DFT results

According to DFT-r2SCAN, ZrNiGe (P6_3mc) has a shear modulus μ of 90 GPa and a Young's modulus of 224 GPa.
At the DFT-r2SCAN level, ScAuGa (P-62m) shows a shear modulus μ of 61 GPa and a Young's modulus of 155 GPa.
At the DFT-r2SCAN level, PtAgPb (Cmcm) shows a shear modulus μ of 26 GPa and a Young's modulus of 72 GPa.
At the r²SCAN+U level, Be2AlVO6 (P-1) shows a shear modulus μ of 116 GPa and a Young's modulus of 289 GPa.
At the DFT-PBE level, Ta5ReRu4 (R-3m) shows a shear modulus μ of 57.3 GPa and a Young's modulus of 160 GPa.
At the DFT-PBE level, C14 WBe2 (P63/mmc) shows a shear modulus μ of 171.4 GPa and a Young's modulus of 408 GPa.
According to r²SCAN+rVV10, MoO3 (molybdenum trioxide) (P2_1/m) (without spin polarization) has a shear modulus μ of 34.5 GPa and a Young's modulus of 82.6 GPa.
According to DFT-r2SCAN, MgTi2CrPd2 (P4/mmm) has a shear modulus μ of 40 GPa and a Young's modulus of 108 GPa.
According to DFT-PBE, Rh3Pd2In6 (P4/mmm) has a shear modulus μ of 32.2 GPa and a Young's modulus of 89 GPa.
At the DFT-r2SCAN level, LiYb2ZnSnSb (P3m1) (no spin) shows a shear modulus μ of 36 GPa and a Young's modulus of 88 GPa.
According to DFT-PBE, B2 RhGa (Pm-3m) has a shear modulus μ of 64.5 GPa and a Young's modulus of 173 GPa.
According to DFT-r2SCAN, Sc2ZrS5 (C2/m) has a shear modulus μ of 33 GPa and a Young's modulus of 81 GPa.
At the r²SCAN+rVV10 level, Be2SbO2 (P2_1/c) shows a shear modulus μ of 23.3 GPa and a Young's modulus of 61.3 GPa.
At the DFT-PBE level, Na4O(O2) (C2/m) shows a shear modulus μ of 24.4 GPa and a Young's modulus of 62 GPa.
At the DFT-PBE level, Be3B2O3N2 (Pmn2_1) shows a shear modulus μ of 217 GPa and a Young's modulus of 510 GPa.
At the r²SCAN+U level, MgMnSiO4 (Pnma) shows a shear modulus μ of 63 GPa and a Young's modulus of 162 GPa.
According to r²SCAN+rVV10, CsAgHfTe3 (P2_1/m) has a shear modulus μ of 13 GPa and a Young's modulus of 34 GPa.
At the DFT-r2SCAN level, CaMg2Bi2 (P-3m1) shows a shear modulus μ of 26 GPa and a Young's modulus of 64 GPa.
At the r²SCAN+rVV10 level, TlReO4 (thallium perrhenate) (P-1) shows a shear modulus μ of 10 GPa and a Young's modulus of 26 GPa.
At the DFT-r2SCAN level, YPt2B (P6_222) shows a shear modulus μ of 55 GPa and a Young's modulus of 149 GPa.
According to DFT-r2SCAN, CaPt (Pm-3m) has a shear modulus μ of 22 GPa and a Young's modulus of 59 GPa.
At the DFT-r2SCAN level, Sc2Ni3GaSi4 (Ibam) shows a shear modulus μ of 67 GPa and a Young's modulus of 174 GPa.
At the r²SCAN+U level, Cs4CdNi3F12 (R-3m) shows a shear modulus μ of 25 GPa and a Young's modulus of 64 GPa.
According to DFT-PBE, Hf3Ga11 (P4/mmm) has a shear modulus μ of 33 GPa and a Young's modulus of 88 GPa.
According to DFT-r2SCAN, YZr2CuGa2 (Cmcm) has a shear modulus μ of 49 GPa and a Young's modulus of 126 GPa.
At the DFT-PBE level, PrCu2Ge2 (I4/mmm) shows a shear modulus μ of 55.3 GPa and a Young's modulus of 139 GPa.
At the DFT-PBE level, YTiBSe (P6_3mc) shows a shear modulus μ of 64 GPa and a Young's modulus of 158 GPa.
According to r²SCAN+rVV10, Rb2NaGaBi2 (Ibam) has a shear modulus μ of 10 GPa and a Young's modulus of 25 GPa.
At the r²SCAN+U level, nickel orthoborate kotoite shows a shear modulus μ of 83 GPa and a Young's modulus of 213 GPa.
At the DFT-r2SCAN level, tulameenite (FePt2Cu) shows a shear modulus μ of 88 GPa and a Young's modulus of 232 GPa.
At the DFT-r2SCAN level, SmLuP2 (R-3m) shows a shear modulus μ of 65 GPa and a Young's modulus of 157 GPa.
At the r²SCAN+U level, gamma-lithium iron(III) oxide (I4_1/amd) shows a shear modulus μ of 90 GPa and a Young's modulus of 223 GPa.